First-principles data

| crystal | case | functional | remark | quadrupole coupling C_Q of ⁷¹Ga [MHz] | field-gradient asymmetry η |
|---|---|---|---|---|---|
| a-InGaZnO₄ (cooling rate 3 K/ps) | Ga atom (bonded to 4 O; 3.79 Å from the defect) at an O vacancy holding one H (charge -1; as H on metal; the missing O was bonded to 2 In and 1 Zn; nearest metals Zn at 1.4 Å, Ga at 1.5 Å, In at 2.4 Å, Zn at 2.9 Å and Zn at 3.5 Å) | r²SCAN | such values missed their lab check; a learned potential made the glass; metals trap two of the electrons, and in HSE06 such forms are almost never as stable as charge +1 | 12.5 | 0.17 |